First-principles data

[DFT (LDA)] trigonal Ge₂SSe₃ [P3m1, no. 156]: lowest optical phonon at the zone centre (negative if imaginary) = 26.49 cm⁻¹